* TiSi5C6 (space group P3m1), neutral Si vacancy (site 2 of 5), 48-atom cell, from the pure elements: DFT-LDA (remark: doubtful: it includes the strain energy of another functional's geometry) formation energy 6.98 eV
* Al1 Ga1 P2 (space group R3m), Vac(P)^{0} (next to 3 Al and 1 Ga), 28-atom host supercell, chemical potentials taken from the elemental phases: MACE-MPA-0+D3(BJ) (machine-learned potential) formation energy 3.12 eV
* Cd3 Te4 Zn1 (space group P-43m), H(i)^{0}, 32-atom host supercell, chemical potentials taken from the elemental phases: DFT-LDA (remark: doubtful) formation energy 1.67 eV
* Pb2 Se1 Te1 (space group P-1), Vac(Pb)^{0} (next to 2 Se and 4 Te), 24-atom host supercell, chemical potentials taken from the elemental phases: DFT-LDA formation energy 1.68 eV
* Al3 Ga2 P5 (space group Imm2), P(Ga)^{0}, 30-atom host supercell, chemical potentials taken from the elemental phases: SCAN (remark: doubtful: it includes the strain energy of another functional's geometry) formation energy 3.01 eV
* MgZnO2 (space group P3m1), neutral Cu interstitial, 36-atom cell, from the pure elements: DFT (PBEsol) (remark: doubtful: it includes the strain energy of another functional's geometry) formation energy 3.39 eV
* Ge1 N8 Si5 (space group Pm), Vac(Si)^{0} (site 4 of 5), 28-atom host supercell, chemical potentials taken from the elemental phases: PW91 (remark: doubtful: it includes the strain energy of another functional's geometry) formation energy 10.84 eV
* Mo2 Se8 Ta1 W1 (space group Pmm2), W(Mo)^{0} (site 2 of 2), 24-atom host supercell, chemical potentials taken from the elemental phases: PET-OMat-S (machine-learned potential) (remark: doubtful: it includes the strain energy of another functional's geometry) formation energy 0.40 eV
* Al1 In1 O6 Sc2 (space group R3), Sc(i)^{0}, 40-atom host supercell, chemical potentials taken from the elemental phases: MACE-MPA-0+D3(BJ) (machine-learned potential) formation energy 0.21 eV
* Ni, Vac(Ni)^{0}, 27-atom host supercell, chemical potentials taken from the elemental phases: MACE-MPA-0 (machine-learned potential) formation energy 1.58 eV; vs expt.: Ni (fcc, Fm-3m): vacancy formation energy 1.78 eV
* rhombohedral BiAlO3 (space group R3c), neutral O vacancy, 40-atom cell, from the pure elements: SevenNet-0+D3(BJ) (machine-learned potential) formation energy 5.53 eV
* S1 Se1 Ti1 (space group P-3m1), Vac(Ti)^{0} (next to 6 Se), 24-atom host supercell, chemical potentials taken from the elemental phases: PET-OMat-S (machine-learned potential) (remark: doubtful: it includes the strain energy of another functional's geometry) formation energy 5.31 eV